* In4 Pt4 Y3 (space group Immm): DFT (r2SCAN) (remark: metallic, and in good metals electrons carry most of the heat) bulk-to-shear modulus ratio 3.73, speed of longitudinal sound waves 3.80 km/s, v_t 1.69 km/s, Debye-averaged speed of sound 1.91 km/s, Debye temperature 203 K, theoretical minimum κ_L 0.51 W/(m K)
* BaYAgS3 (space group Cmcm): DFT (r2SCAN) bulk-to-shear modulus ratio 1.92, speed of longitudinal sound waves 4.37 km/s, v_t 2.42 km/s, Debye-averaged speed of sound 2.70 km/s, Debye temperature 277 K, theoretical minimum κ_L 0.61 W/(m K)
* Cl10 K4 O1 W2 (space group I4/mmm): r²SCAN+U+rVV10 bulk-to-shear modulus ratio 1.85, speed of longitudinal sound waves 3.18 km/s, v_t 1.78 km/s, Debye-averaged speed of sound 1.98 km/s, Debye temperature 200 K, theoretical minimum κ_L 0.43 W/(m K)
* AgPO3 (space group P21/c): DFT (r2SCAN) bulk-to-shear modulus ratio 3.06, speed of longitudinal sound waves 3.88 km/s, v_t 1.85 km/s, Debye-averaged speed of sound 2.08 km/s, Debye temperature 263 K, theoretical minimum κ_L 0.76 W/(m K)